DFT results

Compound; Symmetry; Case; Method; Surface energy σ [J/m²]
Pd5B; P21/c; (001) surface; r²SCAN; 1.68
Pd12AgBi3 (001); #123; -; r²SCAN; 1.13